Computed values

When w-ZnS with a 180° domain wall on (10-10) (IDB* zigzag inversion domain boundary, -2% biaxial strain perpendicular to the c axis) is calculated with r2SCAN+rVV10, the mean bond length of Zn (inside a domain) is 2.306 Å, the mean bond length of Zn (at the wall) is 2.300 Å and the mean bond length of Zn (at the moving wall's transition state) is 2.281 Å. We ran r2SCAN+rVV10 on w-ZnO with a 180° domain wall on (10-10) (IDB* zigzag inversion domain boundary, -3% biaxial strain perpendicular to the c axis) and found that its mean bond length of Zn (inside a domain) is 1.948 Å, its mean bond length of Zn (at the wall) is 1.943 Å and its mean bond length of Zn (at the moving wall's transition state) is 1.936 Å.